At the PBE level, brizziite (NaSbO$_3$) ((0001) plane strained biaxially by +1.2%) (remark: without LO-TO splitting) shows a highest zone-center phonon frequency of 611 cm-1.
At the PET-OMat-S+D3(BJ) (machine-learned potential) level, AlIn2N3 (P-3m1) (on the lattice of AlSc2N3) (remark: without LO-TO splitting) shows a highest zone-center phonon frequency of 682 cm-1.
According to PBE, WC-type TaN ((0001) plane strained biaxially by -1.2%) (remark: without LO-TO splitting) has a highest zone-center phonon frequency of 543 cm-1.
At the PBEsol level, hcp Ru (P63/mmc) (+2.25% biaxial strain in the (0001) plane, other dimensions held) (remark: without LO-TO splitting) shows a highest zone-center phonon frequency of 252 cm-1.
At the PET-OMat-S+D3(BJ) (machine-learned potential) level, Bi$_2$In$_4$SeTe$_8$ (Cm, #8) (remark: without LO-TO splitting) shows a highest zone-center phonon frequency of 157 cm-1.
At the PET-OMat-S (machine-learned potential) level, Cu2GeP2Cl2 (Fmm2) (remark: without LO-TO splitting) shows a highest zone-center phonon frequency of 428 cm-1.
According to GFN1-xTB (tight binding), InGaN$_2$ (P$\bar{4}$m2, #115) ([110], [001] shear strain component = +3.6%) (remark: without LO-TO splitting) has a highest zone-center phonon frequency of 439 cm-1.
At the r2SCAN level, InB$_2$AlP$_4$ (Amm2, #38) (remark: without LO-TO splitting) shows a highest zone-center phonon frequency of 664 cm-1.
According to PBEsol, Ga$_3$AlN$_2$P$_2$ (Cmm2, #35) ((001) plane strained biaxially by +3.6%) (remark: without LO-TO splitting) has a highest zone-center phonon frequency of 508 cm-1.
According to MACE-MPA-0 (machine-learned potential), a sheet of BiTeI (remark: without LO-TO splitting) has a highest zone-center phonon frequency of 154 cm-1.
According to PET-OMAD-S (machine-learned potential), BaSrPI (R3m, #160) (remark: without LO-TO splitting) has a highest zone-center phonon frequency of 211 cm-1.
At the LDA level, PbO (Pmn2$_1$, #31) ((010) plane strained biaxially by -1.6%) (remark: doubtful; without LO-TO splitting) shows a highest zone-center phonon frequency of 417 cm-1.
According to r2SCAN, GaAlN$_2$ (Pmc2$_1$, #26) ([010] axis strained by -3%, remaining dimensions unchanged) (remark: without LO-TO splitting) has a highest zone-center phonon frequency of 763 cm-1.
According to PET-OMat-S (machine-learned potential), FeCu (P4/mmm, #123) (remark: without LO-TO splitting) has a highest zone-center phonon frequency of 289 cm-1.
According to r2SCAN, HfGeO4 (C2/m) (on the lattice of HfTiO4) (remark: without LO-TO splitting) has a highest zone-center phonon frequency of 938 cm-1.
At the LDA level, MgZnO$_2$ (P$\bar{4}$m2, #115) (remark: without LO-TO splitting) shows a highest zone-center phonon frequency of 560 cm-1.